Computed values

| crystal | symmetry | case | method | result |
|---|---|---|---|---|
| Ca2Ag | Pnma, orthorhombic | - | HSE06 | density of states within about 0.4 eV of the Fermi energy 0.656 states/eV per atom |
| ScFeGe | P4/nmm, tetragonal | neutral Sc-on-Ge antisite, supercell of 24 atoms | r2SCAN | density of states within about 0.4 eV of the Fermi energy 0.604 states/eV per atom; spin polarisation of the electronic states near the Fermi level -28.61 %; net spin magnetic moment per cell 17.56 μB; maximum spin magnetic moment on a single atom 2.813 μB |